Crystal & Space group & System & Functional & Remark & Formation energy [eV] \\
\hline
MgLa2Pd2 & P4/mbm & neutral Mg monovacancy, supercell size: 30 atoms, reference: pure elements & r²SCAN & - & 1.3 \\
Hf2ZrTiTe8 & - & neutral Te monovacancy (next to 2 Hf and 1 Ti) in a sheet, supercell size: 36 atoms, reference: pure elements & r²SCAN & - & 2.3 \\
Zr7TiN8 & P4/mmm & neutral N monovacancy (site 3 of 4), supercell size: 32 atoms, reference: pure elements & r²SCAN & - & 3.3 \\
Nb4Pt5Ge5 & C2 & neutral Pt vacancy (7-fold site), 28-atom cell, from the pure elements & LDA & doubtful: it includes the strain energy of another functional's geometry & 2.8 \\
Zr2TiSn2Se10 & C2/m & neutral Se vacancy (next to 1 Ti and 2 Zr), 30-atom cell, from the pure elements & HSE06+D3(BJ) & doubtful: it includes the strain energy of another functional's geometry & 3.3 \\
Cs2NaMnH6 & P-3m1 & neutral Cs self-interstitial, supercell size: 60 atoms, reference: pure elements & optB88-vdW & doubtful: it includes the strain energy of another functional's geometry & 1.0 \\
Pb6Sn2Se7Te & Pm & neutral Sn-on-Pb antisite (site 3 of 6), 32-atom cell, from the pure elements & r2SCAN+SOC & doubtful: it includes the strain energy of another functional's geometry & 0.3 \\
Hg2Zn5Te7 & R3m & neutral Te interstitial, 42-atom cell, from the pure elements & GAM & doubtful: it includes the strain energy of another functional's geometry & 2.9 \\
Ge6C & R3m & neutral Ge monovacancy (site 8 of 12), supercell of 42 atoms, under carbon-rich conditions & PBEsol & - & 1.9 \\
Ti2WGe2 & P4/mbm & neutral interstitial N, supercell size: 30 atoms, reference: pure elements & r2SCAN+SOC & doubtful: it includes the strain energy of another functional's geometry & -0.7 \\
GeSi2C2Sn & P6_3mc & neutral Sn-on-Ge antisite, supercell size: 36 atoms, reference: pure elements & r²SCAN & - & 1.7 \\
Mg2Cd2S3Se & Cm & neutral Mg vacancy (next to 3 S and 1 Se), 32-atom cell, from the pure elements & PET-OMat-S (machine-learned potential) & - & 4.4 \\